First-principles data

According to HSE06 on r2SCAN geometries, InGaZnO₄ in the R3m structure with 11.1% B occupancy of the Ga positions (dopant density 1.4×10²¹ cm⁻³) (crystal with separate Ga and Zn layers, neutral dopants in a periodic supercell, undoped r2SCAN lattice parameters, Cs site symmetry, without SOC) (remark: not checked against measurements; another form is close in energy, and other methods may prefer it; the valence band edge is ill-defined) has a shift on doping of the lowest level into which the valence band edge splits of -0.187 eV, a spectral weight of the lowest level into which the valence band edge splits of 45 %, a shift on doping of the second-lowest level into which the valence band edge splits of 0.272 eV, a spectral weight of the second-lowest level into which the valence band edge splits of 19 %, a shift on doping of the third-lowest level into which the valence band edge splits of 0.319 eV and a spectral weight of the third-lowest level into which the valence band edge splits of 16 %.
At the r2SCAN+rVV10 level, a shorted capacitor of tetragonal (P4mm) BaTiO3 (001) on SrO-ended SrRuO3(001) and under TiN(001) (17 cation planes thick, ending in TiO2, cubic perovskite SrRuO3 and rock-salt TiN strained to fit the film, abrupt single-domain model, polarized away from the top interface, planes counted from the interface that the polarization points away from) (remark: not checked against measurements; the top electrode is strained by up to 6.1%) shows a density of states at the Fermi level in cation plane 7 of 0.0011 per eV per cation, a density of states at the Fermi level in cation plane 8 of 1.5e-05 per eV per cation, a density of states at the Fermi level in cation plane 9 of 0.00095 per eV per cation, a density of states at the Fermi level in cation plane 10 of 1.2e-05 per eV per cation, a density of states at the Fermi level in cation plane 11 of 0.00078 per eV per cation and a density of states at the Fermi level in cation plane 12 of 1.1e-05 per eV per cation.
At the DFT-HSE06 level, a carbon vacancy close to the interface between a SiO₂ overlayer and 4H-SiC(11̄00) (d = 0.2 Å into 4H-SiC (interface 2), bonds to 1 O + 3 Si) (remark: one site in one model; the defect moves or rebonds away from this site) shows a net spin moment (charge state -2) of 0.00 μB and a shortest distance across the vacancy, O-Si (charge state -2) of 1.67 Å.
At the HSE06 on r2SCAN geometries level, an O atom (bonded to 2 In and 1 Ga at 2.00 to 2.10 Å) in amorphous indium gallium oxide with an atomic In:Ga ratio of 1:2 (undefected host, quenched structure no. 6) (remark: such values missed their lab check; a learned potential made the glass) shows a quadrupole coupling C_Q of ¹⁷O of -3.80 MHz.